DFT results

Q: What does r²SCAN give for Eu in contact with AlGaN₂(0001̄)?
A: The interface energy is -0.11 J m⁻².

Task: estimate the HSE06 + SOC result for holes in half-Heusler TiRhSb (F-43m).
Answer: absolute Seebeck coefficient S(T = 300 K) at doping level N = 1e+18 cm⁻³ 592 uV/K, absolute Seebeck coefficient S(T = 300 K) at doping level N = 1e+19 cm⁻³ 395 uV/K, absolute Seebeck coefficient S(T = 300 K) at doping level N = 1e+20 cm⁻³ 210 uV/K and absolute Seebeck coefficient S(T = 300 K) at doping level N = 1e+21 cm⁻³ 76 uV/K

Task: estimate the r2SCAN+rVV10 result for In₂MnSSe₃ (P1).
Answer: RMS atomic displacement (Se, a axis, 298 K) 0.119 Å, rms displacement u_rms of Se along [010] at T = 298 K 0.121 Å, Se c-axis RMS displacement at 298 K 0.120 Å, RMS atomic displacement (S, a axis, 298 K) 0.125 Å, rms displacement u_rms of S along [010] at T = 298 K 0.119 Å and S c-axis RMS displacement at 298 K 0.119 Å

Task: estimate the r²SCAN result for Hf₂NbPt (P4/mmm).
Answer: Vzz at the Hf nucleus 7.56 ×10²¹ V/m² and unsigned quadrupole coupling constant (QCC) of Hf 616 MHz

Task: estimate the r2SCAN+rVV10 result for C14H8AgN3O3 (P-1).
Answer: average H Bader charge 0.08 e

Q: What does HSE06 + SOC give for C₆H₄Cu₂N₄S₂ (P2₁/c)?
A: The carrier concentration n = p in the undoped material at 900 K is 1.9e+15 cm⁻³.

Q: What does r²SCAN give for AuCa₂Pt₄Si₃ (P4̄m2)?
A: The Vzz at the Au nucleus is -0.94 ×10²¹ V/m² and the ηQ(Au) is 0.00.

Q: What does r²SCAN give for AuPd₂Y₃ (P4/mmm)?
A: The unsigned quadrupole coupling constant (QCC) of Au is 5.74 MHz and the highest ν_NQR(Au) is 2.87 MHz.

Task: estimate the r2SCAN+rVV10 result for Cl₁₀La₆Re (P1).
Answer: calculated energy band gap 0.3 eV

Q: What does r²SCAN give for Ba₂GeIr₃O₁₂ (R3̄m)?
A: The unsigned quadrupole coupling constant (QCC) of Ge is 0.603 MHz, the highest ν_NQR(Ge) is 0.101 MHz, the Vzz at the Ir nucleus is -24.5 ×10²¹ V/m², the ηQ(Ir) is 0.12, the unsigned quadrupole coupling constant (QCC) of Ir is 482 MHz and the highest ν_NQR(Ir) is 242 MHz.

Task: estimate the r2SCAN+rVV10 result for Cl₁₈LuTa₆ (R3̄).
Answer: calculated energy band gap 0.3 eV

Q: What does HSE06 + SOC give for electrons in CaIn2P2 (P63/mmc)?
A: The absolute Seebeck coefficient S(T = 300 K) at doping level N = 1e+18 cm⁻³ is -420 uV/K, the absolute Seebeck coefficient S(T = 300 K) at doping level N = 1e+19 cm⁻³ is -229 uV/K, the absolute Seebeck coefficient S(T = 300 K) at doping level N = 1e+20 cm⁻³ is -91 uV/K and the absolute Seebeck coefficient S(T = 300 K) at doping level N = 1e+21 cm⁻³ is -53 uV/K.